First-principles data

compound & space group & case & theory & remark & isotropic ¹⁷⁷Hf hyperfine coupling a [MHz] & axial ¹⁷⁷Hf hyperfine coupling b (A∥ = a + 2b) [MHz] \\
\hline
o-HfO$_2$ & No. 29 & Sr$_{Hf}$ defect, charge -1, spin 1/2, about C1 symmetry, nucleus: Hf with 7 O at 2.01 to 2.32 Å, 2.08 Å from the atom with the most spin & HSE06 & this charge is never the stable one; the electron may be partly the host's own; the isotropic part lacks core polarization & -24.4 & -0.96 \\